Computed values

| compound | symmetry | system | theory | remark | result |
|---|---|---|---|---|---|
| zinc blende GaN with Zn on 8.33% of the cation sites and Hf on 8.33% of the cation sites | - | stress-free, one quasi-random Ga40Zn4Hf4N48 cell | HSE06 on r2SCAN+rVV10 geometries | not checked against measurements | energy referenced to the wurtzite polymorph 14.4 meV per formula unit |
| CoSi2 | Fm-3m, No. 225 | point defect Re_Si | DFT (PBEsol) | not checked against measurements | formation energy relative to the most stable Re site in the extreme Co-rich limit, where a native defect has zero formation energy 0.22 eV; formation energy relative to the most stable Re site in the extreme Si-rich limit, where a native defect has zero formation energy 0.65 eV; relative formation energy of Re (most stable site = 0) at chemical potentials midway between the two limits 0.44 eV |
| lone Mo ad-atom on Ru(10-10) | - | - | transition-state theory on RPBE with PBEsol's prefactor | the same calculation in r2SCAN+rVV10 missed its lab check on barriers; the slab's magnetism may be an artefact | rate constant k_hop(25 °C) per path, easiest direction 1.1e+06 s⁻¹; rate constant k_hop(100 °C) per path, easiest direction 2.2e+07 s⁻¹; rate constant k_hop(250 °C) per path, easiest direction 6.8e+08 s⁻¹; rate constant k_hop(400 °C) per path, easiest direction 4.6e+09 s⁻¹ |
| amorphous Al2O3 with 7.2 OH per 100 Å² of surface | - | reaction O-H* + GaMe3 → O-GaMe2* + CH4 (GaMe3 = trimethylgallium) at a full inhibitor layer of (dimethylamino)trimethylsilane (bound by SiMe3(NMe2) + H* → SiC3H9* + C2H7N; 2.7 per nm²), less one molecule per cell,, 1.11 nm² cell, gas at 10 Pa | transition-state theory on r2SCAN+rVV10 | not checked against measurements; one patch of a glass that a learned potential made; the slab has a lower form; with estimated vibrations | log10 of net reaction events per site per second at 150 °C, disregarding competing reactions 4.4; log10 of net reaction events per site per second at 250 °C, disregarding competing reactions 4.3; log10 of net reaction events per site per second at 350 °C, disregarding competing reactions 4.2 |